| compound | case | theory | remark | result |
|---|---|---|---|---|
| α-cristobalite SiO2(101) surface with 4.9 single silanol groups/nm² | reaction O-Pd(acac)* + HCOOH → O-Pd(O2CH)* + Hacac (co-reactant's ligand exchange; following O-H* + Pd(acac)2 → O-Pd(acac)* + Hacac; the grafted Pd is bonded to one O and one OH of the surface), cell area 1.63 nm² | RPBE//r2SCAN+rVV10 | not checked against measurements | binding energy of the reactant to the surface (negative if bound) -0.23 eV; E(separated products) − E(separated reactants) at the best site found 0.58 eV; energy of the adsorbed products relative to the separated reactants, prior to desorption 1.02 eV |
| (110)-oriented germanium in which every top surface atom carries one H atom | etch step (*Ge)(*GeH)2GeH + I(g) → (*Ge)(*GeH)2Ge• + HI(g) (I• taking H), cell area 1.36 nm² | r2SCAN+rVV10 | not checked against measurements; without the halogen atom's spin-orbit coupling | adsorption energy ΔE_ads of the unreacted species (more negative = more strongly bound) -0.69 eV; energy of the separated products relative to the separated reactants -0.26 eV |